DFT results

Q: What does hybrid DFT (HSE06) give for the (110) Mn3Fe4 surface [C2/m, monoclinic] (7.6 Å film) (remark: doubtful)?
A: The work function is 4.22 eV.